{"formula": "ordered InSbSe0.5Te2.5", "sg": "No. 8", "case": "neutral tellurium monovacancy (V_Te) (site 3 of 5), supercell size: 30 atoms", "xc": "SOGGA", "density of states within about 0.4 eV of the Fermi level [states/eV per atom]": 0.206}
{"formula": "BiIO4", "sg": "Pca21", "case": "P substituting for O (site 2 of 4), 1 in 16", "xc": "MACE-MPA-0+D3(BJ) (machine-learned potential)", "substitution energy [eV]": 4.0}
{"formula": "Ga2AlAsSb2", "sg": "Pm", "case": "neutral Al vacancy (next to 1 As and 3 Sb), 24-atom cell, from the pure elements", "xc": "OFR2", "remark": "doubtful: it includes the strain energy of another functional's geometry", "defect formation energy [eV]": 2.5}
{"formula": "hafnium zirconium nitride (Hf3ZrN3)", "sg": "No. 160", "xc": "HSE12s", "remark": "doubtful: the average over energy may be far from the value at the Fermi level itself, and can even change the other way", "density of states within about 0.2 eV of the Fermi level [states/eV per atom]": 0.467}
{"formula": "Sr-La-Au compound SrLa3Au4", "sg": "No. 123", "case": "neutral strontium on the lanthanum site (Sr_La) (site 3 of 3), 32 atoms per supercell, pure elements as reference", "xc": "PBEsol", "defect formation energy [eV]": 0.1}
{"formula": "barium molybdenum oxide (Ba2MoO4)", "sg": "No. 139", "case": "(001) surface plane, thickness t = 20.2 Å", "xc": "LDA", "density of states within about 0.2 eV of the Fermi level [states/eV per atom]": 0.438}
{"formula": "yttrium iron carbide (Y2FeC2)", "sg": "No. 12", "case": "neutral yttrium monovacancy (V_Y) (5-fold site), supercell size: 30 atoms", "xc": "HSE12", "density of states within about 0.4 eV of the Fermi level [states/eV per atom]": 0.186, "spin polarisation near the Fermi level [%]": 17.37, "net spin moment of the cell [μB]": 12.99, "largest spin moment on one atom [μB]": 2.667}
{"formula": "lead tin selenide (Pb4SnSe5)", "sg": "No. 12", "case": "(100) surface plane, thickness t = 12.4 Å", "xc": "r2SCAN", "ionization potential [eV]": 4.7}